Calculated properties

Compound  Space group  Case  Theory  Remark  Result
Si2N2O  Cmc21  F on O's site next to interstitial H, charge -1, spin 1/2, about Cs symmetry, nucleus: N with 3 Si at 1.71 to 1.81 Å, 1.81 Å from the atom with the most spin, mean of 2 alike  HSE  this charge is never the stable one  ¹⁴N Fermi contact hyperfine constant 5.24 MHz; ¹⁴N dipolar HFCC A$_{dip}$ (A∥ = A$_{iso}$ + 2A_dip) 1.11 MHz; ¹⁴N nuclear quadrupole coupling constant -2.35 MHz; asymmetry parameter η 0.17; Voronoi spin population of the atom 0.027 electrons; l = 0 projected spin population in the atom's PAW sphere 0.002 electrons
GaN  -  Sn–vacancy defect pair (Sn$_{\mathrm{Ga}}$–V$_{\mathrm{Ga}}$), charge -1, spin 1/2, about C1 symmetry, nucleus: N with 4 Ga at 1.94 to 1.96 Å, 2.97 Å from the atom with the most spin, the lower in isotropic coupling's size of 2 such  DD-PBE0 on HSE06 geometries  -  ¹⁴N Fermi contact hyperfine constant 4.80 MHz; ¹⁴N dipolar HFCC A$_{dip}$ (A∥ = A$_{iso}$ + 2A_dip) 2.03 MHz; ¹⁴N nuclear quadrupole coupling constant 0.05 MHz; Voronoi spin population of the atom 0.036 electrons
beta-Si$_{3}$N$_{4}$  -  N-site Sb, charge -3, spin 1/2, on the N site with 3 Si at a mean 1.74 Å, about C1 symmetry, nucleus: N with 3 Si at 1.71 to 1.82 Å, 4.61 Å from the atom with the most spin  r2SCAN on HSE06 geometries  this charge is never the stable one; in a test radical the isotropic part was over 25% off the all-electron value  ¹⁴N Fermi contact hyperfine constant 12.4 MHz; ¹⁴N dipolar HFCC A$_{dip}$ (A∥ = A$_{iso}$ + 2A_dip) 1.24 MHz
AlN  -  Al-site P, charge +1, spin 1/2, about Cs symmetry, nucleus: N with 1 P at 1.75 Å and 3 Al at 1.93 to 1.96 Å, 1.75 Å from the atom with the most spin  PBEsol on HSE06 geometries  this charge is never the stable one  ¹⁴N Fermi contact hyperfine constant 51.9 MHz; ¹⁴N dipolar HFCC A$_{dip}$ (A∥ = A$_{iso}$ + 2A_dip) 2.84 MHz; ¹⁴N nuclear quadrupole coupling constant 2.23 MHz; Voronoi spin population of the atom 0.084 electrons